We ran HSE06 on r2SCAN+rVV10 geometries on a free-standing HfO₂ slab (parent phase: antipolar orthorhombic Pbca, orientation: (100), cation layers: 6) (reference cell for hkl: 10.0 × 5.2 × 5.0 Å, adsorbate loading per face: 1 HF per 26 Å²) (remark: not checked against measurements; sensitive to the arrangement of H) and found that its absolute vacuum-level difference between the two surfaces is 0.00 eV and its ionization energy shift with respect to the bare film (referenced to the bulk band edge, average of both faces) is 0.49 eV. When a slab model of the monoclinic Hf₀.₅Zr₀.₅O₂ (-101) surface (P21/c, free-standing, 8 cation layers) (Hf/Zr alternating plane by plane, after adsorption of 1 H₂O per side per 35 Å² cell) is calculated with r2SCAN on r2SCAN+rVV10 geometries (remark: not checked against measurements; sensitive to the arrangement of H), the absolute vacuum-level difference between the two surfaces is 0.00 eV. When a slab model of the monoclinic ZrO₂ (100) surface (P21/c, free-standing, 6 cation layers) (HCl coverage of 2 per 28 Å² on each side) is calculated with LDA on r2SCAN+rVV10 geometries (remark: not checked against measurements; sensitive to the arrangement of H), the absolute vacuum-level difference between the two surfaces is 0.00 eV.